When Mo3ReS6Se2 (P-6m2, hexagonal) (+0.5% uniaxial strain along [1-100]) is calculated with PBE+D3(BJ), the volume is 17.9 Å³ per atom.
When Ti4NbN5 (I4/m) (-3% biaxial strain in the (001) plane) is calculated with PET-OMat-S (machine-learned potential), the volume is 9.5 Å³ per atom.